Ir(111), with a quarter layer of O in fcc hollows (2×2), surface Ir atom (bonded to 9 Ir, and to Cl of the adsorbate; 1.2 Å below the adsorbate-free surface's top heavy atom) beside intact adsorbed AlCl3, coverage 0.98 per nm² / r2SCAN on r2SCAN+rVV10 geometries / Bader atomic charge q(Ir) in the electronic ground state 0.08 e / Bader charge on Ir in the core-hole state, including the charge of the hole -0.09 e
one Ir atom on suspended single-layer 1H-WSe$_{2}$ containing one W vacancy, as-landed position, atom supplied from below / r2SCAN+rVV10 / Ir Bader charge 0.07 e / Hirshfeld atomic spin moment, Ir 0.12 μB / M$_{tot}$ 3 μB / distance of closest approach between Ir and Se atoms 2.29 Å
Ir_i in amorphous HfO$_{2}$, q = 0, mean over supercells / r2SCAN meta-GGA (remark: a learned potential made the glass) / Bader net charge q$_{B}$ of Ir at the initial site of the migration path 0.03 e / total magnetic moment in the initial state of migration 1 μB / closest-atom distance from Ir at the starting site for migration 2.02 Å / strain energy of the amorphous host at the initial state of the hop 1.18 eV
lone Ir atom on unsupported monolayer 1H-MoS$_{2}$ with one S vacancy on the upper face, under 6% in-plane biaxial tension, as-landed position, atom supplied from below / r2SCAN+rVV10 / Ir Bader charge -0.15 e / Hirshfeld atomic spin moment, Ir 0.07 μB / M$_{tot}$ 1 μB / distance of closest approach between Ir and S atoms 2.29 Å / distance of closest approach between Ir and Mo atoms 2.43 Å
Ir_i in amorphous Al$_{2}$O$_{3}$, q = +1, mean over supercells / r2SCAN meta-GGA (remark: a learned potential made the glass; a saddle is unconfirmed) / q$_{Bader}$(Ir) at the migration saddle 0.16 e / total spin moment at the transition state (TS) of the hop 0 μB / minimum Ir–neighbour separation at the saddle point of the migration path 1.99 Å / strain energy of the amorphous host at the migration saddle point 4.17 eV
an extra Ir atom in hydrogenated amorphous silicon nitride (SiN:H) with 20% H, charge -1, mean over cells' lowest sites / r2SCAN meta-GGA (remark: the glass is a bond-switching model) / Ir Bader charge -0.86 e / M$_{tot}$ 0 μB
Ir_i in amorphous Pd$_{80}$Si$_{20}$, optimized from starting points in the largest free-volume pockets, avg. over sites / r2SCAN meta-GGA (remark: a learned potential made the glass) / Bader charge of Ir at the saddle point of the lowest-barrier hop -0.85 e / Bader volume of Ir at the transition state of the easiest hop 18.9 Å³ / m_Ir at the transition state (TS) of the lowest-barrier hop 0.0 μB / Ir nearest-neighbor distance in the transition state of the easiest hop 2.27 Å
one Ir atom on unsupported monolayer h-BN with one missing N atom, adsorbed from above / r2SCAN+rVV10 / Ir Bader charge -1.16 e / Hirshfeld atomic spin moment, Ir 0.00 μB / M$_{tot}$ 0 μB / distance of closest approach between Ir and B atoms 1.96 Å